First-principles data

- TbNiGa₄ (Cmcm, no. 63), (010)-oriented surface, non-spin-polarized: r2SCAN surface energy 1.17 J/m²
- BaSr2UN4 (Fmm2), (111) surface: r2SCAN surface energy 0.74 J/m²
- A15 Zr3Sn (Pm-3n), (321) surface: r2SCAN surface energy 1.63 J/m²
- dichromium pentafluoride (C2/c, no. 15), (101)-oriented surface: r2SCAN+rVV10 surface energy 0.83 J/m²
- Na2Ga2GeS6 (Fdd2), (011) surface: r2SCAN+rVV10 surface energy 0.52 J/m²
- HfTeO5 (C2/c), (10-2) surface: r2SCAN surface energy 1.08 J/m²
- Ti4V3Mn5 (Amm2), (100) surface: r2SCAN surface energy 2.57 J/m²
- Nb₈In (I4/mmm, no. 139), (100)-oriented surface: r2SCAN surface energy 2.20 J/m²
- Zr₅MnSb₂ (I4/mcm, no. 140), (210)-oriented surface: r2SCAN (remark: perhaps lowered by a distortion) surface energy 1.47 J/m²
- Sr₄Cd₃Tl (I4/mmm, no. 139), (116)-oriented surface: r2SCAN surface energy 0.63 J/m²
- MnFe₄Ga (P3m1, no. 156), (20-21)-oriented surface: r2SCAN surface energy 2.04 J/m²
- Tm₅Sb₂ (Cmcm, no. 63), (131)-oriented surface: r2SCAN+rVV10 surface energy 1.21 J/m²